YSc6Se8 [Fm-3m] by r²SCAN → formation energy -1.92 eV/atom
Mg5Ni6Si [Immm] by r²SCAN → formation energy -0.21 eV/atom
Ca2Zn10Al [Pnnm] by r²SCAN → formation energy -0.20 eV/atom
Ti6ZnIn [P4/mmm] by r²SCAN → formation energy -0.14 eV/atom
Ca2GeS3 [Immm] by r²SCAN → formation energy -1.65 eV/atom
Na2B29 [Imm2] by r²SCAN → formation energy -0.02 eV/atom
Nb3V8In [P3m1] by r²SCAN → formation energy -0.01 eV/atom
La2AuZn3Al4 [P-4m2] by r²SCAN → formation energy -0.56 eV/atom